First-principles data

| crystal | system | functional | remark | result |
|---|---|---|---|---|
| HfCp(NMe2)3 adsorbed on bare β-Mo2N(001) | 0.69 intact molecules per nm² | rev-vdW-DF2 | partly dissociated, with a bond stretched by over 18%; the surface is metastable, as it has a lower form | shortest bond from adsorbate Hf to surface N 2.33 Å |
| HfNF3/HfN(100) with mixed Hf/N termination | - | rev-vdW-DF2 | - | shortest bond from adsorbate Hf to surface N 2.10 Å; shortest bond from adsorbate Hf to surface Hf 3.00 Å; shortest bond from adsorbate F to surface Hf 2.12 Å; shortest bond from adsorbate N to surface Hf 1.97 Å; longest Hf-F bond length within the adsorbate 2.26 Å; Hf-N bond length within the adsorbate 1.90 Å |